Computed values

GaTe (gallium telluride), atomically thin sheet by GGA-PBEsol → mean in-plane Young's modulus of the sheet 55.60 N/m
S1 Se1 Ti1, atomically thin sheet by PET-OMat-S (machine-learned potential) → mean in-plane Young's modulus of the sheet 57.53 N/m
Ba3ICl5, sheet by GGA-PBEsol → mean in-plane Young's modulus of the sheet 16.47 N/m
ZnGa2S4 (zinc thiogallate), atomically thin sheet by r²SCAN → mean in-plane Young's modulus of the sheet 127.2 N/m
MoSe2 (molybdenum diselenide), atomically thin sheet by PET-OMat-S (machine-learned potential) → mean in-plane Young's modulus of the sheet 91.86 N/m
CdBr2, sheet by PBEsol+D3 → mean in-plane Young's modulus of the sheet 30.42 N/m
ZnO, sheet by LDA (remark: doubtful) → mean in-plane Young's modulus of the sheet 61.92 N/m
Hf1 S1 Se1, atomically thin sheet by SevenNet-0 (machine-learned potential) → mean in-plane Young's modulus of the sheet 53.79 N/m
GeTe (germanium telluride), atomically thin sheet by GGA-PBEsol → mean in-plane Young's modulus of the sheet 51.29 N/m
Sb1 Sc1 Sn1 Te4, atomically thin sheet by GGA-PBEsol → mean in-plane Young's modulus of the sheet 74.23 N/m
CdZnCl4, sheet by GGA-PBEsol → mean in-plane Young's modulus of the sheet 32.96 N/m
LiAlBr4 (lithium tetrabromoaluminate), atomically thin sheet by GGA-PBEsol → mean in-plane Young's modulus of the sheet 31.00 N/m
Sn1 Te4 Zr1, atomically thin sheet by MACE-MPA-0 (machine-learned potential) → mean in-plane Young's modulus of the sheet 29.00 N/m
BN (boron nitride), atomically thin sheet by GGA-PBEsol → mean in-plane Young's modulus of the sheet 276.8 N/m
Mo2 S1 Se3, atomically thin sheet by GGA-PBE → mean in-plane Young's modulus of the sheet 109.0 N/m
In2 Se1 Te1, atomically thin sheet by GGA-PBEsol → mean in-plane Young's modulus of the sheet 46.68 N/m
Ga1 In1 S2, atomically thin sheet by GGA-PBEsol → mean in-plane Young's modulus of the sheet 67.16 N/m
Br1 Li1 O4, atomically thin sheet by SevenNet-0 (machine-learned potential) → mean in-plane Young's modulus of the sheet 18.24 N/m
Mo2S3Se, sheet by PET-OMAD-S (machine-learned potential) → mean in-plane Young's modulus of the sheet 113.7 N/m
SnS2 (tin disulfide), atomically thin sheet by PET-OMAD-S (machine-learned potential) → mean in-plane Young's modulus of the sheet 84.74 N/m
ZrSe2 (zirconium diselenide), atomically thin sheet by GGA-PBE → mean in-plane Young's modulus of the sheet 61.45 N/m
SnO (tin monoxide), atomically thin sheet by RPBE → mean in-plane Young's modulus of the sheet 50.67 N/m
MoS2 (molybdenum disulphide), atomically thin sheet by r²SCAN → mean in-plane Young's modulus of the sheet 132.3 N/m
Se1 Te1 Ti1, atomically thin sheet by r²SCAN → mean in-plane Young's modulus of the sheet 61.17 N/m